Computed values

ScCe₂Na₃S₆ [C2/m, #12]; r²SCAN; average partial charge on sodium by Bader partitioning 0.87 e; average partial charge on cerium by Bader partitioning 1.87 e; average partial charge on scandium by Bader partitioning 1.90 e; average partial charge on sulfur by Bader partitioning -1.37 e
Zn₂Ag₈Ca [C2/m, #12]; r²SCAN; average partial charge on calcium by Bader partitioning 1.36 e; average partial charge on silver by Bader partitioning -0.25 e; average partial charge on zinc by Bader partitioning 0.30 e
tin monoxide [P2₁2₁2₁, #19]; r²SCAN; average partial charge on tin by Bader partitioning 1.32 e; average partial charge on oxygen by Bader partitioning -1.32 e
HfLa₂CaAs₄ [P2/m, #10]; r2SCAN+rVV10; average partial charge on calcium by Bader partitioning 1.40 e; average partial charge on lanthanum by Bader partitioning 1.63 e; average partial charge on hafnium by Bader partitioning 1.87 e; average partial charge on arsenic by Bader partitioning -1.63 e
UCsTe₂Cl [P2₁/m, #11]; r2SCAN+rVV10; average partial charge on cesium by Bader partitioning 0.82 e; average partial charge on uranium by Bader partitioning 1.89 e; average partial charge on tellurium by Bader partitioning -1.00 e; average partial charge on chlorine by Bader partitioning -0.72 e
RuLaH₅ [P2₁/m, #11]; r²SCAN; average partial charge on lanthanum by Bader partitioning 1.85 e; average partial charge on ruthenium by Bader partitioning 0.20 e; average partial charge on hydrogen by Bader partitioning -0.41 e
In₃Au₈La₃ [Immm, #71]; r²SCAN; average partial charge on lanthanum by Bader partitioning 1.70 e; average partial charge on gold by Bader partitioning -0.76 e; average partial charge on indium by Bader partitioning 0.33 e
Rb₃KO₈ [I4̄2m, #121]; r²SCAN; average partial charge on rubidium by Bader partitioning 0.89 e; average partial charge on potassium by Bader partitioning 0.89 e; average partial charge on oxygen by Bader partitioning -0.44 e
Ir₃Ca₂Si₅ [C2/c, #15]; r²SCAN; average partial charge on calcium by Bader partitioning 1.39 e; average partial charge on iridium by Bader partitioning -1.88 e; average partial charge on silicon by Bader partitioning 0.57 e
Cr₈Mn₃CuSe₁₆ [R3m, #160]; r²SCAN; average partial charge on copper by Bader partitioning 0.50 e; average partial charge on manganese by Bader partitioning 1.15 e; average partial charge on chromium by Bader partitioning 1.27 e; average partial charge on selenium by Bader partitioning -0.88 e
Cs₂SiTeS₂ [C2/m, #12]; r2SCAN+rVV10; average partial charge on cesium by Bader partitioning 0.81 e; average partial charge on silicon by Bader partitioning 2.23 e; average partial charge on tellurium by Bader partitioning -0.99 e; average partial charge on sulfur by Bader partitioning -1.43 e
CuCaLi₃N₂ [Imma, #74]; r²SCAN; average partial charge on lithium by Bader partitioning 0.85 e; average partial charge on calcium by Bader partitioning 1.41 e; average partial charge on copper by Bader partitioning 0.18 e; average partial charge on nitrogen by Bader partitioning -2.07 e
Al₄Ir₃Fe [I4/mmm, #139]; r²SCAN; average partial charge on iron by Bader partitioning -0.93 e; average partial charge on iridium by Bader partitioning -2.67 e; average partial charge on aluminum by Bader partitioning 2.24 e
CeLiKI₅ [C2/c, #15]; r2SCAN+U; average partial charge on potassium by Bader partitioning 0.87 e; average partial charge on lithium by Bader partitioning 0.90 e; average partial charge on cerium by Bader partitioning 1.89 e; average partial charge on iodine by Bader partitioning -0.73 e
C₂₀H₂₃N₃O₆S₂ [P1, #1]; r2SCAN+rVV10; average partial charge on carbon by Bader partitioning 0.09 e; average partial charge on hydrogen by Bader partitioning 0.14 e; average partial charge on oxygen by Bader partitioning -1.08 e; average partial charge on nitrogen by Bader partitioning -0.76 e; average partial charge on sulfur by Bader partitioning 1.81 e
LiZn13 [Fm-3c]; r²SCAN; average partial charge on lithium by Bader partitioning 0.92 e; average partial charge on zinc by Bader partitioning -0.07 e
ScK₂Cl₅ [Pnma, #62]; r2SCAN+rVV10; average partial charge on potassium by Bader partitioning 0.88 e; average partial charge on scandium by Bader partitioning 2.00 e; average partial charge on chlorine by Bader partitioning -0.75 e
rhodium monohydride [Fm3̄m, #225]; r²SCAN; average partial charge on rhodium by Bader partitioning 0.12 e; average partial charge on hydrogen by Bader partitioning -0.12 e
SnV₂Nb [Ama2, #40]; r²SCAN; average partial charge on niobium by Bader partitioning 0.20 e; average partial charge on vanadium by Bader partitioning 0.46 e; average partial charge on tin by Bader partitioning -1.12 e
Ra2ZnBi2 [Ibam]; r2SCAN+rVV10; average partial charge on radium by Bader partitioning 1.30 e; average partial charge on zinc by Bader partitioning 0.10 e; average partial charge on bismuth by Bader partitioning -1.35 e
Ir₁₂Ca₂Si₇ [P6̄, #174]; r²SCAN; average partial charge on calcium by Bader partitioning 1.41 e; average partial charge on iridium by Bader partitioning -1.08 e; average partial charge on silicon by Bader partitioning 1.46 e
Mg₂Y₄C [Cmmm, #65]; r²SCAN; average partial charge on yttrium by Bader partitioning 1.23 e; average partial charge on magnesium by Bader partitioning -1.22 e; average partial charge on carbon by Bader partitioning -2.49 e
Pt₂Pd₈Te [C2/m, #12]; r²SCAN; average partial charge on palladium by Bader partitioning -0.01 e; average partial charge on platinum by Bader partitioning -0.19 e; average partial charge on tellurium by Bader partitioning 0.45 e
Al₄Ga₃Sr [P4/mmm, #123]; r²SCAN; average partial charge on strontium by Bader partitioning 1.36 e; average partial charge on gallium by Bader partitioning -1.75 e; average partial charge on aluminum by Bader partitioning 0.97 e
RuVNb₃ [C2/m, #12]; r²SCAN; average partial charge on niobium by Bader partitioning 0.29 e; average partial charge on vanadium by Bader partitioning 0.43 e; average partial charge on ruthenium by Bader partitioning -1.31 e
IrNiLaAs₂ [P4/nmm, #129]; r²SCAN; average partial charge on lanthanum by Bader partitioning 1.60 e; average partial charge on nickel by Bader partitioning -0.10 e; average partial charge on iridium by Bader partitioning -0.83 e; average partial charge on arsenic by Bader partitioning -0.33 e
Ga₁₆Ir₇Zr₆ [Fm3̄m, #225]; r²SCAN; average partial charge on zirconium by Bader partitioning 1.43 e; average partial charge on iridium by Bader partitioning -1.63 e; average partial charge on gallium by Bader partitioning 0.18 e
V₄CTe₅ [C2/m, #12]; r2SCAN+rVV10; average partial charge on vanadium by Bader partitioning 1.20 e; average partial charge on carbon by Bader partitioning -1.86 e; average partial charge on tellurium by Bader partitioning -0.59 e
Ba2SrZn [P4mm]; r²SCAN; average partial charge on barium by Bader partitioning 0.40 e; average partial charge on strontium by Bader partitioning 0.85 e; average partial charge on zinc by Bader partitioning -1.61 e
MoSn₂O₆ [P321, #150]; r2SCAN+U; average partial charge on tin by Bader partitioning 2.60 e; average partial charge on molybdenum by Bader partitioning 2.40 e; average partial charge on oxygen by Bader partitioning -1.27 e
IrNp₃Rb₂O₁₂ [P1, #1]; r2SCAN+U; average partial charge on rubidium by Bader partitioning 0.92 e; average partial charge on neptunium by Bader partitioning 2.85 e; average partial charge on iridium by Bader partitioning 2.01 e; average partial charge on oxygen by Bader partitioning -1.03 e
ZnNi₁₂Hf₃ [P4/mmm, #123]; r²SCAN; average partial charge on hafnium by Bader partitioning 1.59 e; average partial charge on nickel by Bader partitioning -0.42 e; average partial charge on zinc by Bader partitioning 0.31 e